DFT results

r2SCAN+rVV10 predicts that a shorted capacitor of polar (Pca21) Hf0.5Zr0.5O2 (001) between RuAl(110) electrodes (8 cation planes thick, ordered alloy, CsCl-type RuAl strained to fit the film, abrupt single-domain model, polarization counted from cubic fluorite, with 1/2 N added for each outermost cation at its top interface, polarized away from the top interface, at the interface that the polarization points toward) (remark: not checked against measurements; the film reconstructed here) has an areal density of contacts from the film's Zr to the electrode's Al of 6.3 per nm², a shortest length of contacts from the film's Zr to the electrode's Al of 2.79 Å, a mean length of contacts from the film's Zr to the electrode's Al of 3.05 Å, an areal density of contacts from the film's Hf to the electrode's Al of 6.3 per nm², a shortest length of contacts from the film's Hf to the electrode's Al of 2.81 Å and a mean length of contacts from the film's Hf to the electrode's Al of 3.18 Å.